Calculated properties

r2SCAN predicts that HgCd2S2Se [Imm2] has a transverse speed of sound in a polycrystal of 1.621 km/s and an elastic Debye temperature of 181.9 K. PBEsol gives Au1 Cs2 P1 [Cmcm] a transverse speed of sound in a polycrystal of 1.021 km/s and an elastic Debye temperature of 106.3 K. PBEsol gives Co1 Ga2 Rh3 [P-3m1] a transverse speed of sound in a polycrystal of 2.721 km/s and an elastic Debye temperature of 386.3 K. PBEsol predicts that Al3 Co4 Ge1 [P4/mmm] has a transverse speed of sound in a polycrystal of 3.577 km/s and an elastic Debye temperature of 528.4 K. SevenNet-0 (machine-learned potential) gives La3 N1 O1 S1 Se1 [Cm] a transverse speed of sound in a polycrystal of 2.127 km/s and an elastic Debye temperature of 245.6 K. PBEsol gives In5AlP2As4 [R3] a transverse speed of sound in a polycrystal of 2.414 km/s and an elastic Debye temperature of 270.0 K. HSE03 predicts that Mn3FeAl4 [P4/mmm] (remark: doubtful: it relaxed to a cell whose proportions differ from the given one's by over 8%) has a transverse speed of sound in a polycrystal of 3.038 km/s and an elastic Debye temperature of 411.0 K. PET-OMAD-S (machine-learned potential) predicts that Ag6 Ca1 Mg3 Sc2 [I4mm] has a transverse speed of sound in a polycrystal of 1.886 km/s and an elastic Debye temperature of 234.9 K. PBEsol predicts that Ba1 Bi1 O6 Pb1 Ta1 [Cm] has a transverse speed of sound in a polycrystal of 2.035 km/s and an elastic Debye temperature of 274.5 K. PBEsol gives BaSr3SbBr5 [Imm2] a transverse speed of sound in a polycrystal of 1.725 km/s and an elastic Debye temperature of 173.0 K. SevenNet-l3i5 (machine-learned potential) predicts that Cd1 Hg1 S3 Se1 Zn2 [Pm] has a transverse speed of sound in a polycrystal of 1.860 km/s and an elastic Debye temperature of 215.6 K. PBEsol predicts that YWN3 [Pm] has a transverse speed of sound in a polycrystal of 2.472 km/s and an elastic Debye temperature of 336.3 K. PBEsol predicts that K1 Rb3 Se4 Zn2 [Cm] has a transverse speed of sound in a polycrystal of 1.566 km/s and an elastic Debye temperature of 166.4 K. PBEsol gives Cd2 Mg2 O5 S1 Zn2 [C2] a transverse speed of sound in a polycrystal of 2.366 km/s and an elastic Debye temperature of 326.6 K. MACE-MPA-0+D3(BJ) (machine-learned potential) gives Br1 Cd1 Cl5 Ir1 Rb1 [P1] a transverse speed of sound in a polycrystal of 1.352 km/s and an elastic Debye temperature of 144.7 K. SevenNet-l3i5 (machine-learned potential) predicts that Br4 Ca3 Cl4 Sr1 [Cm] has a transverse speed of sound in a polycrystal of 1.762 km/s and an elastic Debye temperature of 187.0 K.